{"formula": "Sb substituting for Si at the (131) twin boundary in C54 TiSi2", "case": "substituting for Si 2.7 Å from the boundary plane, one solute atom per 0.73 nm², with a the shortest axis and c the longest", "xc": "DFT (r2SCAN)", "remark": "not checked against measurements", "segregation energy from a substitutional site in bulk TiSi2 (negative if bound) [eV]": 0.19}
{"formula": "Cl substituting for Ti at the coincidence interface of C54 TiSi2(001) with Si-terminated 3C-SiC(111)", "case": "substituting on the most compressed Ti site, one solute atom per 0.59 nm², matched at 3:7 surface cells, rotated by 10.7°, SiC strained by 1.6% and 1%, with a the shortest axis and c the longest", "xc": "DFT (r2SCAN)", "remark": "not checked against measurements; an idealized interface, with no sites tried inside the SiC; the two sides sheared, so it depends on the coverage; the solute relaxes over 1 Å off that site", "segregation energy from a substitutional site in bulk TiSi2 (negative if bound) [eV]": -0.91}